When the etch step (*Ge)(*GeH)2GeH + H2O(g) → (*Ge)(*GeH)2Ge(OH) + H2(g) (H2O replacing H) on Ge(110) surface with each topmost Ge atom bonded to one H atom (periodic slab with a lateral area of 1.36 nm²) is calculated with transition-state theory on HSE06-D3(BJ)//r2SCAN+rVV10 with a CCSD(T) cluster correction (remark: r2SCAN+rVV10 missed its lab check on barriers), the log10 of the rate of crossing the barrier in s⁻¹ (from the gas at 1 Torr, per free site, 25 °C) is -30.2, the log10 of the rate of crossing the barrier in s⁻¹ (from the gas at 1 Torr, per free site, 250 °C) is -16.1, the log10 of the rate of crossing the barrier in s⁻¹ (from the gas at 1 Torr, per free site, 600 °C) is -8.5 and the log10 of the rate constant of crossing the barrier in s⁻¹ (from the adsorbed state, 25 °C) is -23.5.
When the etch step (*N)2(*NH)SiH + HF(g) → (*N)2(*NH)SiF + H2(g) (HF replacing H) on β-Si3N4(0001) with 6.0 NH2 and 6.0 NH per nm² (1.50 nm² cell) is calculated with transition-state theory on HSE06-D3(BJ)//r2SCAN+rVV10 with a ωB97M-V cluster correction (remark: r2SCAN+rVV10 missed its lab check on barriers), the log10 of the rate of crossing the barrier in s⁻¹ (from the gas at 1 Torr, per free site, 25 °C) is -16.6, the log10 of the rate of crossing the barrier in s⁻¹ (from the gas at 1 Torr, per free site, 250 °C) is -8.3, the log10 of the rate of crossing the barrier in s⁻¹ (from the gas at 1 Torr, per free site, 600 °C) is -3.7, the log10 of the rate constant of crossing the barrier in s⁻¹ (from the adsorbed state, 25 °C) is -14.2, the log10 of the rate constant of crossing the barrier in s⁻¹ (from the adsorbed state, 250 °C) is -2.6 and the log10 of the rate constant of crossing the barrier in s⁻¹ (from the adsorbed state, 600 °C) is 3.6.
When the etch step (*O)3Si(CH3) + HF(g) → (*O)3SiF + CH4(g) (HF replacing CH3) on hydroxylated α-cristobalite SiO2(101) (4.9 OH/nm², single silanols) (periodic slab with a lateral area of 1.63 nm²) is calculated with transition-state theory on HSE06-D3(BJ)//r2SCAN+rVV10 with a CCSD(T) cluster correction (remark: r2SCAN+rVV10 missed its lab check on barriers), the log10 of the rate of crossing the barrier in s⁻¹ (from the gas at 1 Torr, per free site, 25 °C) is -28.4, the log10 of the rate of crossing the barrier in s⁻¹ (from the gas at 1 Torr, per free site, 250 °C) is -15.2, the log10 of the rate of crossing the barrier in s⁻¹ (from the gas at 1 Torr, per free site, 600 °C) is -8.1, the log10 of the rate constant of crossing the barrier in s⁻¹ (from the adsorbed state, 25 °C) is -27.0, the log10 of the rate constant of crossing the barrier in s⁻¹ (from the adsorbed state, 250 °C) is -10.0 and the log10 of the rate constant of crossing the barrier in s⁻¹ (from the adsorbed state, 600 °C) is -1.0.
We ran transition-state theory on HSE06-D3(BJ)//r2SCAN+rVV10 on the etch step ClF3(g) → ClF2 (near the surface, with no covalent bond to it) + F (on 1 B), where the ClF2 is held as an anion (ClF3 breaking its Cl-F bond) on monolayer h-BN (periodic slab with a lateral area of 1.35 nm²) (remark: not checked against measurements; a spin crossing wasn't calculated) and found that its log10 of the rate of crossing the barrier in s⁻¹ (from the gas at 1 Torr, per free site, 25 °C) is -14.2, its log10 of the rate of crossing the barrier in s⁻¹ (from the gas at 1 Torr, per free site, 250 °C) is -7.1, its log10 of the rate of crossing the barrier in s⁻¹ (from the gas at 1 Torr, per free site, 600 °C) is -3.2, its log10 of the rate constant of crossing the barrier in s⁻¹ (from the adsorbed state, 25 °C) is -6.2 and its log10 of the rate constant of crossing the barrier in s⁻¹ (from the adsorbed state, 250 °C) is 2.1.
We ran transition-state theory on RPBE//r2SCAN+rVV10 on the etch step (*Si)SiHF2 + HCl(g) → *SiH + SiHClF2(g) (HCl breaking the last Si-Si back bond) on Si(111) surface with each topmost Si atom bonded to one H atom (periodic slab with a lateral area of 1.15 nm²) (remark: r2SCAN+rVV10 missed its lab check on barriers) and found that its log10 of the rate of crossing the barrier in s⁻¹ (from the gas at 1 Torr, per free site, 25 °C) is -25.7, its log10 of the rate of crossing the barrier in s⁻¹ (from the gas at 1 Torr, per free site, 250 °C) is -13.8 and its log10 of the rate of crossing the barrier in s⁻¹ (from the gas at 1 Torr, per free site, 600 °C) is -7.3.
We ran transition-state theory on RPBE//r2SCAN+rVV10 on the reaction H2(g) + CH3* → H* + CH4(g) (exchange with a surface group; the molecule's H atom bonds to the surface group's C atom, and the rest of the molecule stays on the surface) at a surface Ga atom at the trench's edge on β2(2×4) reconstruction of otherwise bare GaAs(001) (H* on an As next to the site, 2.55 nm² cell) (remark: not checked against measurements) and found that its log10 of the rate of crossing the barrier in s⁻¹ (from the gas at 1 Torr, per free site, 400 °C) is -13.9, its log10 of the rate of crossing the barrier in s⁻¹ (from the gas at 1 Torr, per free site, 550 °C) is -10.6 and its log10 of the rate of crossing the barrier in s⁻¹ (from the gas at 1 Torr, per free site, 700 °C) is -8.4.
When the reaction Ge2H6(g) → GeH3* + GeH3* (dissociative adsorption) at the two atoms of one dimer (bare Si and bare Si) on otherwise H-covered Si(001)-2×1, with one C atom in the nearest like top site that isn't bonded to the site (2.36 nm² cell) is calculated with transition-state theory on rev-vdW-DF2//r2SCAN+rVV10 (remark: r2SCAN+rVV10 missed its lab check on barriers; a lower path may exist), the log10 of the rate of crossing the barrier in s⁻¹ (from the gas at 1 Torr, per free site, 400 °C) is 1.6, the log10 of the rate of crossing the barrier in s⁻¹ (from the gas at 1 Torr, per free site, 600 °C) is 1.7, the log10 of the rate of crossing the barrier in s⁻¹ (from the gas at 1 Torr, per free site, 800 °C) is 1.8, the log10 of the rate of crossing the barrier in s⁻¹ (from the gas at 1 Torr, per free site, 1000 °C) is 1.9, the log10 of the rate constant of crossing the barrier in s⁻¹ (from the adsorbed state, 400 °C) is 9.8 and the log10 of the rate constant of crossing the barrier in s⁻¹ (from the adsorbed state, 600 °C) is 10.4.
We ran transition-state theory on r2SCAN+rVV10 on the reaction Si2H6(g) → Si2H5* + H* (dissociative adsorption; Si2H5 goes to the Ge atom and H to the Si atom) at the two atoms of one dimer (bare Ge and bare Si) on clean Ge(001)-(2×1) (2.56 nm² slab cell) (remark: this method missed its lab check on barriers) and found that its log10 of the rate of crossing the barrier in s⁻¹ (from the gas at 1 Torr, per free site, 300 °C) is 3.6, its log10 of the rate of crossing the barrier in s⁻¹ (from the gas at 1 Torr, per free site, 400 °C) is 3.3, its log10 of the rate of crossing the barrier in s⁻¹ (from the gas at 1 Torr, per free site, 500 °C) is 3.1, its log10 of the rate constant of crossing the barrier in s⁻¹ (from the adsorbed state, 300 °C) is 9.6, its log10 of the rate constant of crossing the barrier in s⁻¹ (from the adsorbed state, 400 °C) is 9.9 and its log10 of the rate constant of crossing the barrier in s⁻¹ (from the adsorbed state, 500 °C) is 10.2.
When the ligand transfer F* + SiCl4 → Cl* + SiFCl3, which hands Cl to a top Al atom (originally bonded to 6 F; already with 1 Cl in place of as many F) on α-AlF3(01-12) at its sixfold site (1.92 nm² cell) is calculated with transition-state theory on ωB97M-V//r2SCAN+rVV10 (remark: r2SCAN+rVV10 missed its lab check on barriers; the products lie above the transition state), the log10 of the rate of crossing the barrier in s⁻¹ (from the gas at 1 Torr, per free site, 150 °C) is -13.8, the log10 of the rate of crossing the barrier in s⁻¹ (from the gas at 1 Torr, per free site, 250 °C) is -11.0, the log10 of the rate of crossing the barrier in s⁻¹ (from the gas at 1 Torr, per free site, 350 °C) is -9.1, the log10 of the rate constant of crossing the barrier in s⁻¹ (from the adsorbed state, 150 °C) is -9.2, the log10 of the rate constant of crossing the barrier in s⁻¹ (from the adsorbed state, 250 °C) is -5.2 and the log10 of the rate constant of crossing the barrier in s⁻¹ (from the adsorbed state, 350 °C) is -2.4.
When the reaction SiH2Cl2(g) → SiH2Cl* + Cl* (dissociative adsorption) at the two atoms of one dimer (bare Si and bare Si) on Si(001)-(2×1) with H on the surrounding sites and one As atom in the nearest non-bonded equivalent top-layer site (no H on As, 2.36 nm² surface cell) is calculated with transition-state theory on RPBE//r2SCAN+rVV10 (remark: r2SCAN+rVV10 missed its lab check on barriers), the log10 of the rate of crossing the barrier in s⁻¹ (from the gas at 1 Torr, per free site, 400 °C) is -0.8, the log10 of the rate of crossing the barrier in s⁻¹ (from the gas at 1 Torr, per free site, 600 °C) is -0.3, the log10 of the rate of crossing the barrier in s⁻¹ (from the gas at 1 Torr, per free site, 800 °C) is 0.1 and the log10 of the rate of crossing the barrier in s⁻¹ (from the gas at 1 Torr, per free site, 1000 °C) is 0.4.
We ran transition-state theory on RPBE//r2SCAN+rVV10 on the reaction InCH3(g) + H* → InH(CH3)* (insertion in a surface bond) at a surface P atom on H-covered In0.5Ga0.5P(001)-2×2 (one hydrogen atom per dimer, 1.28 nm² surface cell) (remark: not checked against measurements; one random arrangement of the alloy) and found that its log10 of the rate of crossing the barrier in s⁻¹ (from the gas at 1 Torr, per free site, 400 °C) is -1.5, its log10 of the rate of crossing the barrier in s⁻¹ (from the gas at 1 Torr, per free site, 550 °C) is -0.8 and its log10 of the rate of crossing the barrier in s⁻¹ (from the gas at 1 Torr, per free site, 700 °C) is -0.2.
When the etch step CH3F(g) → CH3 (on 1 O) + F (on 1 Hf) (CH3F breaking its C-F bond) on adsorbate-free m-HfO2(-111) (lateral cell area of 1.31 nm²) is calculated with transition-state theory on r2SCAN+rVV10 (remark: not checked against measurements), the log10 of the rate of crossing the barrier in s⁻¹ (from the gas at 1 Torr, per free site, 250 °C) is -5.0, the log10 of the rate of crossing the barrier in s⁻¹ (from the gas at 1 Torr, per free site, 600 °C) is -2.2, the log10 of the rate constant of crossing the barrier in s⁻¹ (from the adsorbed state, 25 °C) is -11.8, the log10 of the rate constant of crossing the barrier in s⁻¹ (from the adsorbed state, 250 °C) is -1.6 and the log10 of the rate constant of crossing the barrier in s⁻¹ (from the adsorbed state, 600 °C) is 3.9.
We ran transition-state theory on RPBE//r2SCAN+rVV10 on the etch step SF6(g) → 3 F (each on 1 Al) + SF3 (near the surface, with no covalent bond to it), where the SF3 is held as a cation (SF6 breaking its S-F bond) on clean (111) surface of aluminum (lateral cell area of 1.10 nm²) (remark: not checked against measurements; a structure isn't fully relaxed) and found that its log10 of the rate of crossing the barrier in s⁻¹ (from the gas at 1 Torr, per free site, 25 °C) is 0.6, its log10 of the rate of crossing the barrier in s⁻¹ (from the gas at 1 Torr, per free site, 250 °C) is 2.0 and its log10 of the rate of crossing the barrier in s⁻¹ (from the gas at 1 Torr, per free site, 600 °C) is 3.1.
When the ligand transfer F* + SiCl2(CH3)2 → Cl* + SiFCl(CH3)2, which hands Cl to a top Zn atom (originally bonded to 4 F and 1 O) on fluorinated wurtzite ZnO(10-10) with 11.9 F/nm² (lateral cell area of 1.34 nm²) is calculated with transition-state theory on rev-vdW-DF2//r2SCAN+rVV10 (remark: r2SCAN+rVV10 missed its lab check on barriers; a higher saddle may lie on the way; the surface is metastable, as it has a lower form), the log10 of the rate of crossing the barrier in s⁻¹ (from the gas at 1 Torr, per free site, 150 °C) is -1.4, the log10 of the rate of crossing the barrier in s⁻¹ (from the gas at 1 Torr, per free site, 250 °C) is -1.1, the log10 of the rate of crossing the barrier in s⁻¹ (from the gas at 1 Torr, per free site, 350 °C) is -0.8, the log10 of the rate constant of crossing the barrier in s⁻¹ (from the adsorbed state, 150 °C) is 5.4, the log10 of the rate constant of crossing the barrier in s⁻¹ (from the adsorbed state, 250 °C) is 6.6 and the log10 of the rate constant of crossing the barrier in s⁻¹ (from the adsorbed state, 350 °C) is 7.5.